Compound; System; Theory; Remark; Result
reaction SiCH3* → CH3* + Si* on Si-terminated NbSi2(10-12) precovered with 9.8 C per nm²; 1.53 nm² cell; optB88-vdW//rev-vdW-DF2; "the same calculation in rev-vdW-DF2 missed its lab check on clean surfaces' barriers; the layer has a lower arrangement that the search missed; the surface itself rearranges; counts from the reactant's rearranged layer; the top may be too high, as its layer is in a higher form than the reactant's; the search may have missed a lower arrangement of the layer; may include a further rebuilding of the surface; the layer is metastable"; energy of the transition state less that on the clean surface, both relative to the gas 1.32 eV
pristine Ta(110) surface; "reaction Co(C5H5)(CO)* → Co(C5H5)* + CO* (further dissociation; following CoCp(CO)2 → Co(C5H5)(CO)* + CO*; the grafted Co is bonded to four Ta of the surface), 1.23 nm² cell"; r²SCAN+rVV10; "a structure isn't fully relaxed; the saddle may be that of another motion"; "Bader charge of the reacting Co atom at the transition state -0.27 e; Bader charge of the reacting C atom at the transition state -0.41 e"
reaction Ru(Me-amd)2(CO)2* → Ru(CH3NC(CH3)NCH2)(Me-amd)(CO)2* + H* on Ru(0001) precovered with 5.7 CO per nm²; 1.59 nm² cell, Me-amd: N,N'-dimethylacetamidinate; r²SCAN+rVV10//rev-vdW-DF2; "the same calculation in rev-vdW-DF2 missed its lab check on clean surfaces' barriers; the clean surface was searched harder than the layer"; energy of the transition state less that on the clean surface, both relative to the gas 0.45 eV
isolated slab with 6 metal-atom layers built from bulk P21/c HfO2 in the (001) orientation; 2×1 cell, bare, doped with 1 Ta for Hf and 1 N for O per 53 Å² cell, dopants in the outermost cation layer; one-shot HSE06 on r²SCAN+rVV10 orbitals and geometries; the same calculation in r2SCAN+rVV10 missed its lab check; segregation energy from the film's middle (negative if favorable) -0.670 eV per Ta
hydroxyl-covered monoclinic HfO2(-111) with OH densities of 2.3 nm⁻² (terminal) and 2.3 nm⁻² (bridging); "C atom (bonded to 3 H and N; one of 8 alike) of intact adsorbed Hf(NMe2)4, coverage 0.76 per nm²"; r²SCAN ΔSCF on r²SCAN+rVV10 geometries; "not checked against measurements; at best metastable, as a reacted form is lower"; "core-level C 1s binding-energy shift (relative to C bonded to 3 H and N in gaseous Hf(NMe2)4, a mean over 8 such atoms) -0.70 eV; initial-state part of the C 1s shift (relative to C bonded to 3 H and N in gaseous Hf(NMe2)4, a mean over 8 such atoms) 0.34 eV; final-state (screening) part of the C 1s shift (relative to C bonded to 3 H and N in gaseous Hf(NMe2)4, a mean over 8 such atoms) -1.04 eV"
gaseous SnH3(iPr); name: trihydrido(isopropyl)tin; binary-encounter-Bethe (BEB) theory on Hartree-Fock orbitals with an ωB97M-V threshold; this method missed its lab check; peak total electron-impact ionization cross section 13.3 Å²
low quartz (SiO2); osmium atom occupying a silicon lattice site (Os(Si)), charge +2, spin 1, about C2 symmetry, nucleus: O with 1 Si at 1.74 Å and 1 Os at 1.78 Å, 1.78 Å from the atom with the most spin, mean of 2 alike; HSE06 hybrid DFT; the ground state is unsure; "isotropic ¹⁷O hyperfine coupling a -12.2 MHz; axial ¹⁷O hyperfine coupling b (A∥ = a + 2b) 11.3 MHz; quadrupole coupling eQVzz/h of ¹⁷O -6.62 MHz; field-gradient asymmetry η 0.01; net spin on the atom (in its Voronoi cell) 0.232 electrons; net s spin on the atom (in its PAW sphere) 0.004 electrons"
bare m-ZrO2(-111) surface; "surface Zr atom (bonded to 6 O, and to S of the adsorbate; 1.1 Å below the adsorbate-free surface's top heavy atom) beside intact adsorbed MeSH, coverage 0.75 per nm²"; r²SCAN ΔSCF on r²SCAN+rVV10 geometries; "its lab check passed, but had no case like this; its calibration, in a metal, may not carry over; at best metastable, as a reacted form is lower; less sure for a transition metal in a compound"; core-level Zr 3d5/2 binding energy (from the vacuum level of the adsorbate-free surface, calibrated to one measured line) 186.81 eV
a-In-Zn-O (cation ratio In:Zn = 1:2); "O atom (bonded to 3 In and 1 Zn; 3.44 Å from the defect) at interstitial H (charge -1; as H on metal; nearest metals Zn at 1.6 Å, Zn at 1.8 Å, Zn at 2.5 Å, In at 2.9 Å and Zn at 3.3 Å)"; LAK on r²SCAN geometries; "such values missed their lab check; a learned potential made the glass; usually not the lowest form at this charge"; quadrupole coupling C_Q of ¹⁷O 1.43 MHz
RuO4* dissociating into RuO3* and O* on Ru/Si-terminated RuSi (CsCl type) (110) precovered with 16.5 Ru per square nanometre; 0.97 nm² cell; harmonic transition-state theory on RPBE//rev-vdW-DF2; "the surface itself rearranges; the program warned about an electronic state; may be too fast, as any rise to the separated fragments isn't counted"; log10 of the reaction probability per collision from the gas (300 °C) 0.0
zinc blende GaN with Zn on 8.33% of the cation sites and Ge on 8.33% of the cation sites; stress-free, one quasi-random Ga40Zn4Ge4N48 cell; r2SCAN meta-GGA; not checked against measurements; lattice constant a 4.501 Å
borosilicate glass with a 4:15 molar ratio of boron to silicon (model composition Si30B8O72); reaction B-O + HCl → B-Cl + H-O of one molecule with one B-O bond, at one 1.36 Å bond picked for a low transition state, with the attacked B bonded to 3 O, and the leaving O to 1 B and 1 Si at an angle of 138° to the bond; PBE0-D3(BJ) on r²SCAN+rVV10 geometries; "the same calculation in r2SCAN+rVV10 missed its lab check on reaction energies; the glass is a bond-switching model; the attacked bond doesn't fully break"; reaction energy (from the free gas and the empty glass, negative if favourable) 0.03 eV